{"formula": "tetragonal K3TaO8", "sg": "I-42m", "case": "under biaxial strain of -0.75% in the (001) plane", "xc": "r2SCAN+D3(BJ)-ATM", "remark": "doubtful", "hole mass (harmonic mean over directions) [m_e]": 3.699}
{"formula": "cubic Mg4N", "sg": "Pm-3m", "xc": "PET-OMat-S (machine-learned potential)", "volume [Å³/atom]": 17}